optB88-vdW//rev-vdW-DF2 predicts that AlH2I(a) → AlH2(a) + I(a) on the Cu(111) facet (remark: the same calculation in rev-vdW-DF2 missed its lab check) has an Ea from the adsorbed reactant of 0.07 eV and a saddle-point energy with respect to the gaseous reactant of -1.81 eV.

GGA-PBEsol predicts that Zn substituting for Al at the Σ5 (310)[001] symmetric tilt grain boundary in CsCl-type NiAl (one solute atom per 0.78 nm²) (remark: not checked against measurements) has a lowest segregation energy, referenced to a substitutional site in bulk NiAl (negative values favour segregation) of -0.31 eV.